First-principles data

| formula | symmetry | system | functional | result |
|---|---|---|---|---|
| ordered Hf₀.₇₅Zr₀.₂₅O₂ | Amm2 | +1.6% uniaxial strain along [100] | r2SCAN+rVV10 | electron band mass 0.89 m_e |
| α-copper indium diselenide | - | +0.5% biaxial strain in the (110) plane | PBE | (110) out-of-plane strain -0.415 % |